sulvanite Cu3VS4 (space group P-43m), neutral S vacancy, S-rich / r²SCAN / E_form 3.63 eV
CaSeO4 (110) (space group Cmce), outermost layer O, subsurface O and CaSe / r²SCAN / surface energy σ 0.49 J/m^2
perovskite HfCaS3, point defect Ca_i, in the growth that favours it most / r2SCAN with HSE06 band edges (remark: further charges may be stable) / defect formation energy at mid-gap 1.51 eV
GeSe (space group Pnma) / r2SCAN+rVV10 / calculated E_g (monolayer) 1.62 eV / calculated minimum direct band gap of the monolayer 1.87 eV
Yb2Ru2O7 (space group Fd-3m), (111) surface, ending in 3 O over YbRu3 / r²SCAN / work function φ 3.85 eV
CdCN2 (space group R-3m), electron self-trapping / r²SCAN / stabilisation energy of the self-trapped state 0.07 eV / depth of the level below the bottom of the conduction band 1.22 eV / lattice deformation energy 1.15 eV
LiLa2OsO6 (space group P21/c), (001) surface, ending in half a plane of La2O2 over 2 O, LiOs, 2 O, La2O2 and 2 O, from the bulk band edges / r²SCAN / E_vac − E_VBM 3.10 eV
Ti(CO3)2 (space group P21/c), (011) surface, ending in O (out of CO) over C (out of CO) and O, from the bulk band edges / HSE / E_vac − E_VBM 9.80 eV
Pb2CuO9PS (space group P2_1/m), point defect V_O, site 2e at 0.11 0.25 0.58 / r2SCAN with HSE06 band edges (remark: further charges may be stable) / number of singly occupied orbitals in the +2 charge state 0.00 / number of singly occupied orbitals in the +1 charge state 1
3R-AgNiO2 (space group R-3m), (10-11) surface, ending in half a plane of Ni over O / r²SCAN / work function φ 4.50 eV
juangodoyite Na2CuC2O6 (102), outermost layer NaO, subsurface O / r²SCAN / surface energy σ 0.42 J/m^2
Ni3PtSi4 (space group P21/m), dilute P solute / r²SCAN (remark: it replaces Si; with a chemical potential of -0.31 eV for the replaced atom) / heat of solution with respect to the pure elemental solute -0.11 eV
ZnSe (space group F-43m), manganese hopping between interstitial positions, zinc-blende, 2+ charge state, unpaired electrons: 5 / HSE / ΔE_m for 3D migration 0.74 eV
Ti5Si3 (space group P63/mcm), dilute Al solute / r²SCAN (remark: it replaces Si) / enthalpy of dissolution per solute atom at saturation 0.21 eV / volume change ΔV 3.9 Å³ per solute atom
AlGaO3 (100) (space group Pna2_1), outermost layer 2 O (out of Ga2Al2O3), subsurface Ga2Al2O (out of Ga2Al2O3) and 6 O, from the bulk band edges / r²SCAN / E_vac − E_VBM 7.63 eV
tetragonal TaYBa2O6, point defect Y_Ba / r2SCAN with HSE06 band edges (remark: further charges may be stable) / no-phonon line energy for hole trapping by the defect in charge state 0 4.66 eV / relaxation energy for hole capture in charge state 0 0.89 eV / mean phonon energy of the q → q + 1 hole-capture transition with q = 0 71 meV / lower-bound Huang-Rhys factor for capture of a hole by the defect with charge 0 12.4 / ΔE_b (classical, nonradiative hole capture, q = 0) 4.01 eV / luminescence peak if a centre of charge 0 captures a hole radiatively 3.77 eV